Simulation summary

Task: estimate the PBE0 result for rock-salt europium telluride in Fm-3m, #225.
Answer: calculated band gap 2.19 eV
In the lab, EuTe (Fm-3m) shows a band gap of 2.06 eV (1.7 K, 4f-5d, optical spectroscopy).